First-principles data

Compound, Space group, System, Functional, Remark, Electron band mass [m0]
CaPtO3 (calcium platinum oxide), Cmcm, "[100], [010] shear strain component = +0.75%", PBEsol, doubtful: the differences between the cells may be largely numerical noise or rounding, 1.03